Computed values

an adatom of N on free-standing monolayer ZrNCl (β) was studied in r²SCAN+rVV10 + spin-orbit coupling (remark: the same atoms are lower as another defect; such values missed their lab check), where its trap level Et − Ev (0/1+) equals -0.17 eV, its trap depth Ec − Et (0/1+) equals 2.36 eV and its defect level ε(+1/0) with respect to the vacuum level equals -7.12 eV.
Within B3LYP-D4/C-PCM, the cleavage of the SiF2-Si backbond by NH2O⁻ in water on an edge of the H-capped Si10 cage model of Si(100) (associative pathway, 3 additional explicit waters, etchant concentration 1 mol/L) (remark: this method missed its lab check) is found to have a Gibbs free energy at 25 °C of the upper point relative to the lower point (points taken from the ωB97M-V barrier) of 42.0 kJ/mol.
Within HSE06, a near-interface O vacancy in Al2O3/4H-SiC(0001) (5.4 Å into the amorphous Al2O3 from interface 1, the Si face, (0001), of 4H-SiC against Al2O3, total charge +1, reaction: H in the O vacancy → the vacancy + H on a nearby anion) (remark: one path at one site in one model; not checked against measurements) is found to have a ΔE‡ (forward) of 2.26 eV.
Ga on In's site beside a vacancy of Se in free-standing monolayer InSe was studied in HSE06 (remark: such sites, shapes and spins missed their lab check), where its net spin polarization N_↑ − N_↓ in the 0 charge state equals 0.0 μ_B, its distance from Ga to the nearest Se atom, charge state q = 0 equals 2.42 Å, its net Bader charge of Ga in the 0 charge state equals 0.61 e, its net spin polarization N_↑ − N_↓ in the -1 charge state equals 1 μ_B, its distance from Ga to the nearest Se atom, charge state q = -1 equals 2.50 Å and its net Bader charge of Ga in the -1 charge state equals 0.43 e.
Within HSE06, a pair made of magnesium replacing silicon and carbon replacing nitrogen in β-Si3N4 (charge 0, spin 1/2, on the N site with 3 Si at a mean 1.73 Å, about C1 symmetry, nucleus: N with 3 Si at 1.71 to 1.72 Å, 2.56 Å from the atom with the most spin) is found to have a smallest-magnitude principal value of the ¹⁴N hyperfine tensor of 1.00 MHz, a ¹⁴N principal hyperfine coupling constant (middle by magnitude) of 1.10 MHz, a largest-magnitude principal value of the ¹⁴N hyperfine tensor of 8.77 MHz and a core-polarization contribution to the ¹⁴N isotropic hyperfine coupling constant of -2.36 MHz.
an O vacancy with added H near the interface of amorphous Al2O3 on SnO(001) (depth in a-Al2O3 = 1.1 Å, relative to interface 1) was studied in r²SCAN+rVV10 (remark: one site in one model; a nearby site is lower; a lower state of another sort isn't counted; not checked against measurements), where its E_bind of H (isolated-atom reference, positive = stable against loss of the atom), same charge +1 with and without the atom equals 4.01 eV, its H binding energy Eb (free-atom reference, EF at the SnO VBM, positive = bound) equals 3.32 eV, its binding energy with respect to free atomic hydrogen for a mid-gap Fermi level in SnO (positive means favourable) equals 3.32 eV and its energy gain on capture of a neutral H atom from vacuum (Fermi level at the SnO conduction-band minimum, positive if exothermic) equals 3.32 eV.
Nitrogen replacing phosphorus in ordered In0.25Al0.75P (P-43m, no. 215) (alloy with ordered site occupancies) was studied in DD-RSH-CAM, where its only thermodynamically stable charge state equals 0.00 e.
Within r2SCAN, a pair made of silicon replacing lanthanum and germanium replacing lanthanum in hexagonal La2O3 (charge 0, C1 but nearly Cs symmetry, local vibrational mode: the highest of 4 found about its light atoms, mainly a stretch of O-Si) is found to have a fraction of the mode's kinetic energy localized on the defect's Si atom of 0.47, a mode kinetic energy fraction on O at 1.64 Å from the defect's Si of 0.42, a mode kinetic energy fraction on O at 1.66 Å from the defect's Si of 0.05, a mode kinetic energy fraction on O at 1.67 Å from the defect's Si of 0.02 and an angle between the c axis and the displacement of the defect Si atom of 59 degrees.
Within harmonic transition-state theory on optB88-vdW//rev-vdW-DF2, surface-bound SiI3N(C(CH3)(NCH(CH3)2))(CH(CH3)2) splitting into surface-bound iPr-amd and SiI3 on NiSi(010) with Ni/Si termination (axes b < a < c) (iPr-amd: N,N'-diisopropylacetamidinate) (remark: the same calculation in rev-vdW-DF2 missed its lab check on barriers; an adsorbate has partly split; the surface itself rearranges; a lower path, on which other bonds change too, may exist; only an estimate, as no saddle converged; further bonds break past the saddle) is found to have a base-10 logarithm of the per-site reverse rate constant in s⁻¹ at 300 °C and unit coverages of -17.0.
Within ωB97M-V//r²SCAN+rVV10, the etch reaction ScF3(s) + 3 Hacnac(g) → Sc(acnac)3(g) + 3 HF(g) (acnac = 4-iminopent-2-en-2-olate) of bulk solid ScF3 (Pm-3m) (remark: only r2SCAN+rVV10 has a lab check's verdict) is found to have a ΔE_rxn per atom removed (overall reaction) of 3.26 eV.
A pair made of the hydrogen interstitial and magnesium replacing boron in hexagonal BN (at the measured lattice, charge +1, spin 1/2, about C1 symmetry, nucleus: Mg with 4 N at 1.96 to 2.12 Å and 1 H at 2.12 Å, part of the defect, 2.0 Å from the atom with the most spin) was studied in HSE06 (remark: the isotropic part lacks core polarization), where its isotropic hyperfine constant a(²⁵Mg) equals 8.26 MHz and its ²⁵Mg axial hyperfine parameter b (A∥ = a + 2b) equals -0.58 MHz.
Sulfur hopping between interstitial positions in Al (Fm-3m, no. 225) (highest-lying saddle configuration for diffusion in 3D, sulfur neighboured by 6 Al, host aluminum dislodged from lattice sites) was studied in r2SCAN, where its nearest S–Al separation equals 2.20 Å, its S–vacancy distance (vacancy on the nearest ideal Al site) equals 1.41 Å and its jump length λ of the sulfur atom equals 1.27 Å.
Within r²SCAN with semicore states, an O atom (bonded to 3 In and 1 Ga at 1.86 to 2.43 Å) in amorphous In-Ga-Zn oxide (In:Ga:Zn = 4:1:1) (defect-free, quenched sample 6) (remark: such values missed their lab check; a learned potential made the glass; the sign means little, as η is near 1) is found to have a ¹⁷O C_Q of -2.65 MHz.
Within r2SCAN, an O atom (bonded to 2 In and 1 Zn; 3.31 Å from the defect) at an O vacancy holding one H (charge -1; as H on metal; the missing O was bonded to 4 In; nearest metals In at 1.7 Å, In at 2.4 Å, In at 2.4 Å, In at 2.8 Å and Zn at 3.4 Å) in amorphous indium zinc oxide with an atomic In:Zn ratio of 5:1 (remark: such values missed their lab check; a learned potential made the glass; metals trap two of the electrons, and in HSE06 such forms are almost never as stable as charge +1) is found to have a ¹⁷O C_Q of 4.26 MHz and a quadrupole asymmetry parameter η of 0.65.
Within DD-r²SCAN, a pair made of nitrogen replacing oxygen and lanthanum replacing zirconium in monoclinic ZrO2 (P2_1/c, no. 14) (lowest-energy configuration for each charge state) (remark: not checked against measurements) is found to have a relaxation volume for q = +3, EF at the VBM of 20.8 Å³ and a V_rel (q = +3, EF = CBM) of 21.7 Å³.
Within HSE06-D3(BJ)//r²SCAN+rVV10 with a CCSD(T) cluster correction, the etch step (*Si)SiH3 → *SiH + SiH2(g) (SiH2 leaving; once the site has reacted with 2 H2) on (2×1) Si0.5Ge0.5(100) with one hydrogen atom chemisorbed on each atom of the surface dimers (Si site (starting bonds H 1.48, H 1.48, H 1.49, Si 2.35 Å) whose 1.48 Å and 2.35 Å bonds are both broken, cell area 1.22 nm²) (remark: r2SCAN+rVV10 missed its lab check on barriers; one random arrangement of the alloy; the products lie above the transition state; the saddle covers only part of the step) is found to have an energy barrier of 1.86 eV and a max(E_later − E_earlier) over all pairs of states on the reaction pathway, desorption included of 2.60 eV.
Within rev-vdW-DF2, the band of the bend of CH bonded to two C and two Mo (mixed with the C-C stretch of C bonded to three C and Mo; one mode per cell) at the reacting site after the step Pt(MeCp)Me3 → Pt(MeCp)Me2* + Me* on clean Mo(110) surface (computational cell 1.1 nm² in area) (remark: such values missed their lab check in r2SCAN+rVV10; other bonds also changed, which the equation doesn't show; the product may have lower forms) is found to have a vibrational frequency in the harmonic approximation of 748 cm⁻¹.
Within r2SCAN, an O atom (bonded to 1 In, 1 Ga and 2 Zn; 3.44 Å from the defect) at interstitial H (charge +1; as a hydroxyl; nearest metals Zn at 2.5 Å, Zn at 2.5 Å, In at 2.7 Å, In at 2.7 Å and In at 2.7 Å) in amorphous mixed oxide of indium, gallium and zinc in the atomic proportions 1:1:2 (remark: not checked against measurements; a learned potential made the glass; includes a lasting rearrangement of the glass; without the cell's charged background, about 0.2 eV higher per unit of positive charge; with the core hole its sign may differ) is found to have an initial-state oxygen 1s core-electron binding energy minus its mean value in the film without defects of 0.30 eV and a ΔEB(O 1s, initial state) with respect to the same site in the defect-free cell of 0.22 eV.
One triplet O2 molecule in amorphous GeSe2 network (at the bottleneck of one simulation cell, centered 2.46 Å from the nearest atom of the unperturbed glass, shortest guest–host contact O···Se 2.88 Å) was studied in r²SCAN+rVV10 (remark: a learned potential made the glass; the search can miss sites where the gas takes an electron or reacts; the top is approximate, as no saddle converged), where its hopping distance for the barrier crossing equals 6.8 Å, its max. net displacement of a matrix atom in the diffusion jump equals 0.9 Å, its single-hop migration barrier from the shallower site (coarser settings) equals 0.03 eV and its diffusion barrier of that individual hop from its more stable site, with coarser settings equals 0.58 eV.
polar orthorhombic (Pca21) Hf0.5Zr0.5O2 with Sc on 12.5% of the cation sites and compensating vacancies on 3.12% of the O sites (-2% biaxially strained (111) film, disorder represented by a single Hf14Zr14Sc4O62 SQS, concerted polarization flip along the tetragonal pathway) was studied in r²SCAN+rVV10 (remark: the polar phase is strongly distorted), where its mean anion displacement relative to the cations equals 0.441 Å and its effective charge per anion over the polarization reversal path equals -1.97 e.
Within r2SCAN, a pair made of silicon replacing aluminum and silicon replacing aluminum in wurtzite AlN (P6_3mc, no. 186) (net charge 0 e) is found to have a net atomic charge from Bader analysis for one Al atom 3.6 Å from the center of the defect of 2.40 e, a mean Bader charge per atom for 2 Al atoms lying 3.7 Å from the defect center of 2.39 e, a mean Bader charge per atom for 2 Al atoms lying 4.2 Å from the defect center of 2.40 e, a net atomic charge from Bader analysis for one N atom 4.3 Å from the center of the defect of -2.40 e, a net atomic charge from Bader analysis for one Al atom 4.4 Å from the center of the defect of 2.40 e and a net atomic charge from Bader analysis for one Al atom 6.1 Å from the center of the defect of 2.40 e.
Within optB88-vdW//rev-vdW-DF2, the reaction CF3C(O)2CHC(CF3)O* → CF3C(O)2CC(CF3)O* + H* on Ir(100) (remark: the same calculation in rev-vdW-DF2 missed its lab check) is found to have an activation barrier relative to the adsorbed reactant of 0.68 eV.
Within LAK on r²SCAN geometries, an In atom (with a share of the trapped electrons; neighbours O at 2.10, 2.13, 2.22 and 2.27 Å; nearest metal Zn at 2.84 Å; 2.43 Å from the defect) at an O vacancy holding one H (charge -1; as H on metal; the missing O was bonded to 1 In and 2 Zn; nearest metals Zn at 1.9 Å, Zn at 2.0 Å, In at 2.4 Å, In at 2.7 Å and Zn at 2.8 Å) in amorphous mixed oxide of indium, gallium and zinc in the atomic proportions 5:1:6 (remark: such values missed their lab check, which had only other elements; a learned potential made the glass; metals trap two of the electrons, and in HSE06 such forms are almost never as stable as charge +1) is found to have a nuclear quadrupole interaction constant C_Q(¹¹⁵In) of 205 MHz and a quadrupole asymmetry parameter η of 0.38.
The reaction GaCl(g) → GaCl* (adsorption of a growth species) on clean GaAs(111)A-2×2 (1.66 nm² cell) was studied in rev-vdW-DF2//r²SCAN+rVV10 (remark: not checked against measurements), where its energy of the adsorbed system relative to the separated surface and adsorbate equals 0.51 eV.